## LaIrGe (P2_13, cubic)
DFT-HSE06 results
density of states N(E) averaged over approximately E_F ± 0.4 eV: 0.272 states/eV per atom

## Co7Ni (Fm-3m, cubic)
PET-OMat-S (machine-learned potential) results
enthalpy of formation: 0.01 eV/atom

## Bi2Ge2O7 (C2/m, monoclinic), (110) slab, 5.7 Å thick film
r2SCAN+D3(BJ) results
calculated band gap: 3.21 eV

## AgHg2AlS4 (I-42m, tetragonal)
DFT-r2SCAN results
atomic volume: 23.5 Å³ per atom

## RhGe4 (P3_121, trigonal), (10-10) slab, 3.6 Å thick film
WC results
remark: doubtful: it includes the strain energy of another functional's geometry
E_surf: 1.11 J m-2

## Heusler NbRu2Al, Mo replacing Ru (Mo_Ru), 1-in-16 replacement
SOGGA results
density of states N(E) averaged over approximately E_F ± 0.4 eV: 0.405 states/eV per atom

## In7N6As (P1, triclinic), neutral In vacancy defect (Vac_In) (site 5 of 7), 28-site supercell
r2SCAN+D4 results
density of states N(E) averaged over approximately E_F ± 0.4 eV: 0.244 states/eV per atom

## CrPt4 (C2/m, monoclinic), neutral Pt vacancy defect (Vac_Pt) (site 2 of 2), 30-atom supercell, Cr-rich conditions
MACE-MPA-0 (machine-learned potential) results
energy of formation: 1.03 eV